First-principles data

We ran RPBE on r2SCAN geometries on Ag on N's site in Ta2N in P-31m (the lowest of the inequivalent sites, rich limits set by the pure elements or spontaneous vacancies, ignoring other compounds) (remark: not checked against measurements) and found that its dissolution energy of Ag from bulk Ag (Ta-rich) is 6.39 eV and its dissolution energy of Ag from bulk Ag (N-rich) is 8.74 eV. We ran PBE0-D3(BJ) on r2SCAN+rVV10 geometries on one triplet O2 molecule in phosphosilicate glass with one P to eight Si (modelled as Si32P4O74) (at one cell's lowest site, centred 3.27 Å from the nearest atom of the undisturbed glass, closest contact O to O 3.20 Å) (remark: not checked against measurements; the glass is a bond-switching model; the search can miss sites where the gas takes an electron or reacts) and found that its incorporation energy relative to the isolated gas species (negative if bound) is -0.24 eV. We ran optB86b-vdW on r2SCAN geometries on the Ta_i defect in pentatitanium trisilicide (Ti5Si3) in P6_3/mcm (remark: not checked against measurements; it pushes an atom of Ti off its site) and found that its impurity formation energy of Ta with μ_Ta = E_bulk(Ta) is 2.75 eV. We ran PBEsol on rescaled r2SCAN geometries on F trapped at a vacancy of Sc in ScAl in Pm-3m (F next to 2 Al and 3 Sc, including the vacancy's formation, F taken from HF with release of H2, removed Sc referred to the pure element) (remark: not checked against measurements) and found that its dissolution energy neglecting zero-point vibrations is 0.89 eV and its solution energy E_sol with r²SCAN ZPE is 0.82 eV. When an extra Y atom in hydrogenated amorphous silicon nitride (SiN:H) with 20% H (charge +2, Fermi level at mid-gap, mean over cells' lowest sites) is calculated with r2SCAN+rVV10 on r2SCAN geometries (remark: not checked against measurements; the glass is a bond-switching model; charge or spin leaves the guest in some cells), the E_sol vs. bulk Y is -0.50 eV and the solution energy relative to a free Y atom is -4.84 eV. We ran RPBE on r2SCAN geometries on the Au_Al defect in nickel monoaluminide (NiAl) in Pm-3m (chemical potentials bounded by the elemental phases or spontaneous vacancy formation, competing compounds not considered) (remark: not checked against measurements) and found that its dissolution energy of Au from bulk Au (Ni-rich) is 0.04 eV and its dissolution energy of Au from bulk Au (Al-rich) is 1.08 eV. We ran r2SCAN+rVV10 on rescaled r2SCAN geometries on the Br–vacancy complex in molybdenum (Mo) in Im-3m (Br coordinated by 14 Mo, vacancy formation energy included, Br referenced to gas-phase Br2) (remark: not checked against measurements) and found that its dissolution energy neglecting zero-point vibrations is 3.28 eV and its solution energy E_sol with r²SCAN ZPE is 3.29 eV. We ran DD-PBE0 on r2SCAN geometries on an extra Mo atom in amorphous Nb2O5 (charge +4, Fermi level at mid-gap, mean over cells' lowest sites) (remark: not checked against measurements; a learned potential made the glass; charge or spin leaves the guest in some cells) and found that its solution energy relative to a free Mo atom is -9.53 eV. We ran r2SCAN on rescaled RPBE geometries on the C_i defect in cobalt metal (Co) in Fm-3m (FM, ground-state site, C–Co CN = 6, μ_C = μ(diamond)) (remark: the same calculation in RPBE missed its lab check on heats of solution; this functional tends to overestimate metals' moments) and found that its dissolution energy neglecting zero-point vibrations is 1.58 eV. When an extra Mo atom in H-free amorphous silicon oxycarbide with 9% C (charge +2, Fermi level at the gap centre, ⟨lowest-energy site⟩ averaged over the simulation cells) is calculated with r2SCAN+rVV10 on r2SCAN geometries (remark: not checked against measurements; the glass is a bond-switching model), the E_sol vs. bulk Mo is 4.97 eV and the solution energy relative to a free Mo atom is -1.02 eV. When an Al atom dissolved interstitially in amorphous Ta4N (geometry-optimized from the largest cavities, site average) is calculated with r2SCAN meta-GGA (remark: not checked against measurements; a learned potential made the glass), the E_sol vs. bulk Al is -0.41 eV. When an isolated Ru atom dissolved interstitially in a-C:H (H atomic fraction 36%) (charge +1, Fermi level at the gap centre, ⟨lowest-energy site⟩ averaged over the simulation cells) is calculated with r2SCAN+rVV10 on r2SCAN geometries (remark: not checked against measurements; the glass is a bond-switching model), the E_sol vs. bulk Ru is 3.18 eV and the solution energy relative to a free Ru atom is -3.49 eV. We ran HSE06 on r2SCAN geometries on an Cu atom dissolved interstitially in amorphous La2Si2O7 (charge +1, Fermi level at the gap centre, ⟨lowest-energy site⟩ averaged over the simulation cells) (remark: not checked against measurements; a learned potential made the glass; the glass settled further in some cells) and found that its solution energy relative to a free Cu atom is -2.55 eV. We ran optB86b-vdW on r2SCAN geometries on the Ti_W defect in ditungsten nitride (W2N) in I4_1/amd (remark: not checked against measurements; the host's order may not be its lowest) and found that its defect formation energy of dissolved Ti, chemical potentials fixed by bulk Ti and bulk W is -2.59 eV. When an extra zinc atom in a bond-switched, ordinary-density glassy SiO2 model (charge state 0, averaged over the lowest-energy site in each cell) is calculated with DD-PBE0 on r2SCAN geometries (remark: not checked against measurements; the glass is a bond-switching model), the solution energy relative to a free Zn atom is 0.12 eV. When an Co atom dissolved interstitially in amorphous Si2N2O (charge -1, Fermi level at the gap centre, ⟨lowest-energy site⟩ averaged over the simulation cells) is calculated with r2SCAN meta-GGA (remark: not checked against measurements; a learned potential made the glass; the guest binds to a flaw of the glass in some cells; the glass settled further in some cells), the E_sol vs. bulk Co is 2.42 eV and the solution energy relative to a free Co atom is -2.20 eV. We ran PBE0-D3(BJ) on r2SCAN+rVV10 geometries on one CO2 molecule in a-SiCN:H (39 at.% H, Si36N22C28H54) (energetically preferred site in one glass model, centered 2.84 Å from the nearest atom of the unperturbed network, closest approach O–H at 2.66 Å) (remark: not checked against measurements; the glass is a bond-switching model; for the intact gas, which may also react with the glass) and found that its incorporation energy relative to the isolated gas species (negative if bound) is -0.41 eV. We ran r2SCAN meta-GGA on the Ni_N defect in TaTiN2 in I4_1/amd (atomically ordered alloy) (remark: not checked against measurements) and found that its solution energy of Ni relative to bulk Ni and N2 is 4.48 eV. When an extra Ag atom in amorphous Na2Si2O5 (charge +1, Fermi level at mid-gap, mean over cells' lowest sites) is calculated with HSE06 on r2SCAN geometries (remark: not checked against measurements; a learned potential made the glass), the solution energy relative to a free Ag atom is -1.20 eV. When an Sb atom dissolved interstitially in amorphous Al2O3 (charge +2, Fermi level at the gap centre, ⟨lowest-energy site⟩ averaged over the simulation cells) is calculated with r2SCAN meta-GGA (remark: not checked against measurements; a learned potential made the glass), the E_sol vs. bulk Sb is 3.39 eV and the solution energy relative to a free Sb atom is 0.85 eV. When the O_i defect in hafnium metal (Hf) in P6_3/mmc (most stable position, O coordination: 6 Hf, O source: O2(g)) is calculated with PBEsol on rescaled r2SCAN geometries (remark: the same calculation in r2SCAN missed its lab check on heats of solution), the dissolution energy neglecting zero-point vibrations is -5.69 eV and the solution energy E_sol with r²SCAN ZPE is -5.66 eV. When the H_i defect in AlMo3 in Pm-3n (ground-state site, H source gas: H2) is calculated with r2SCAN+rVV10 on rescaled r2SCAN geometries (remark: not checked against measurements), the dissolution energy neglecting zero-point vibrations is 0.45 eV and the solution energy E_sol with r²SCAN ZPE is 0.53 eV. We ran r2SCAN meta-GGA on an additional Ge atom in F-doped silica glass (SiOF) with 7% F (charge state 0, averaged over the lowest-energy site in each cell) (remark: not checked against measurements; the glass is a bond-switching model) and found that its E_sol vs. bulk Ge is 3.03 eV and its solution energy relative to a free Ge atom is -0.85 eV. When one CH4 molecule in amorphous SiO2 of low density (at one cell's lowest site, centred 3.45 Å from the nearest atom of the undisturbed glass, closest contact H to O 2.93 Å) is calculated with r2SCAN+rVV10 (remark: not checked against measurements; the glass is a bond-switching model), the incorporation energy relative to the isolated gas species (negative if bound) is -0.34 eV and the ZPE correction to the solution energy is 0.03 eV. When an isolated Mo atom dissolved interstitially in a-C:H (H atomic fraction 36%) (charge state 0, averaged over the lowest-energy site in each cell) is calculated with r2SCAN+rVV10 on r2SCAN geometries (remark: not checked against measurements; the glass is a bond-switching model; an electronic state is unsure), the E_sol vs. bulk Mo is 2.07 eV and the solution energy relative to a free Mo atom is -3.92 eV. We ran rev-vdW-DF2 on r2SCAN+rVV10 geometries on one H2O molecule in Si32C16O48H32 supercell representing OSG (SiCOH) with one CH2 bridge per three oxygen bridges (energetically preferred site in one glass model, centered 2.35 Å from the nearest atom of the unperturbed network, closest approach H–O at 2.20 Å) (remark: not checked against measurements; the glass is a bond-switching model) and found that its incorporation energy relative to the isolated gas species (negative if bound) is -0.56 eV. We ran rev-vdW-DF2 on r2SCAN+rVV10 geometries on one NH3 molecule in porous OSG (SiCOH) with CH3/Si = 2/3 (Si27C18O45H54 cell) (lowest-energy solute site in one amorphous cell, centred 2.67 Å from the nearest atom of the solute-free host, minimum solute–host separation r(H–H) = 2.64 Å) (remark: not checked against measurements; the glass is a bond-switching model) and found that its incorporation energy relative to the isolated gas species (negative if bound) is -0.33 eV. When the Ag_Si defect in tantalum disilicide (TaSi2) in P6_222 (chemical potentials bounded by the elemental phases or spontaneous vacancy formation, competing compounds not considered) is calculated with PBEsol on r2SCAN geometries (remark: not checked against measurements), the dissolution energy of Ag from bulk Ag (Ta-rich) is 1.10 eV and the dissolution energy of Ag from bulk Ag (Si-rich) is 1.97 eV. We ran PBEsol on r2SCAN geometries on Co on C's site in Mo2C in Pbcn (rich limits set by the pure elements or spontaneous vacancies, ignoring other compounds) (remark: not checked against measurements) and found that its dissolution energy of Co from bulk Co (Mo-rich) is 3.41 eV and its dissolution energy of Co from bulk Co (C-rich) is 4.01 eV. When the Ru_Nb defect in niobium(IV) carbide (NbC) in Fm-3m is calculated with PBEsol on r2SCAN geometries (remark: not checked against measurements; the ideal crystal is unstable in this method), the defect formation energy of dissolved Ru, chemical potentials fixed by bulk Ru and bulk Nb is 3.27 eV. We ran PBE0-D3(BJ) on r2SCAN+rVV10 geometries on one CO2 molecule in hydrogen-free a-SiOC containing 9 at.% carbon (Si42C10O64 cell) (energetically preferred site in one glass model, centered 2.86 Å from the nearest atom of the unperturbed network, closest approach C–O at 2.86 Å) (remark: not checked against measurements; the glass is a bond-switching model; for the intact gas, which may also react with the glass) and found that its incorporation energy relative to the isolated gas species (negative if bound) is -0.46 eV. When one H2 molecule in hydrogenated amorphous carbon with 36 atomic percent hydrogen (simulated as C96H54) (lowest-energy solute site in one amorphous cell, centred 2.67 Å from the nearest atom of the solute-free host, minimum solute–host separation r(H–H) = 2.69 Å) is calculated with r2SCAN+rVV10 (remark: not checked against measurements; the glass is a bond-switching model), the incorporation energy relative to the isolated gas species (negative if bound) is -0.16 eV and the ZPE correction to the solution energy is 0.05 eV.